lanthanum yttrium niobium oxide (LaYNb2O8) in I-4, No. 82 / HSE06 (remark: doubtful: the cell and its end members may not have kept one structure) / energy of mixing from YNbO4 and LaNbO4 in the I41/a structure: 14.29 meV/atom